First-principles data

1. CH<sub>3</sub>C* → CH<sub>2</sub>C* + H* on Co/Si-terminated CoSi(100): rev-vdW-DF2 (remark: this method missed its lab check) E<sub>a</sub> from the adsorbed reactant 0.69 eV
2. the reaction acac* → CH3C(CH)O* + CH3CO* on Cu(111), acac: acetylacetonate: r2SCAN+rVV10//rev-vdW-DF2 (remark: the same calculation in rev-vdW-DF2 missed its lab check) E<sub>a</sub> from the adsorbed reactant 1.26 eV